Simulation summary

Within harmonic transition-state theory on r2SCAN+rVV10//rev-vdW-DF2, the elementary step C2H4* → CH2CH* + H* on CH-covered Ru(0001) with 9.8 preadsorbed CH per nm² (1.02 nm² cell) (remark: the same calculation in rev-vdW-DF2 missed its lab check on clean surfaces' barriers; any barrier to entering the layer is left out) is found to have a base-10 logarithm of the reaction probability per incident gas molecule at 300 °C, if not blocked by the layer of 0.0.

Within harmonic transition-state theory on r2SCAN+rVV10//rev-vdW-DF2, the cleavage reaction H2O2(a) → 2 OH(a) on the CH3C-covered Rh(111) facet (6.0 CH3C per square nanometre) (1.01 nm² cell) (remark: the same calculation in rev-vdW-DF2 missed its lab check on clean surfaces' barriers; any barrier to entering the layer is left out; the slab's lower magnetic state isn't used) is found to have a base-10 logarithm of the reaction probability per incident gas molecule at 300 °C, if not blocked by the layer of 0.0.